Within r²SCAN+rVV10, a Mo(110) coating on HfC(001) (rock salt structure) is found to have a work of separation of 3.44 J/m², a work of adhesion (at most twice the metal's surface energy) of 3.44 J/m², a contact angle of 89 degrees and a spacing of 1.77 Å.
Within r²SCAN+rVV10, a Fe(110) coating on Pd2Si(11−21) (Fe2P structure) is found to have a work of separation of 3.80 J/m², a work of adhesion (at most twice the metal's surface energy) of 3.80 J/m², a contact angle of 70 degrees and a spacing of 1.80 Å.
a WSe2(0001)/GaSb(111)A stack was studied in r²SCAN+rVV10, where its work of separation equals 0.33 J/m², its shortest distance across equals 3.42 Å and its interface dipole equals -0.11 eV.
Within r²SCAN+rVV10, a W(110) coating on Ta-terminated Ta2AlC(0001) (211 MAX structure) is found to have a work of separation of 6.06 J/m², a work of adhesion (at most twice the metal's surface energy) of 6.06 J/m², a contact angle of 57 degrees and a spacing of 2.42 Å.